## bare, unpassivated NiSi(010) (space group No. 62, Pnma setting, b shortest), surface Ni atom (bonded to 4 Si, and to Cl of the adsorbate; 0.2 Å above the adsorbate-free surface's top heavy atom) beside intact adsorbed SiMe3Cl, coverage 0.89 per nm²
PBEsol ΔSCF on r2SCAN+rVV10 geometries results
remark: its lab check passed, but had no case like this; the thin slab distorts; the surface is metastable, as it has a lower form; at best metastable, as a reacted form is lower
Ni 2p3/2 chemical shift referenced to the substrate's own Ni 2p3/2 line: -0.85 eV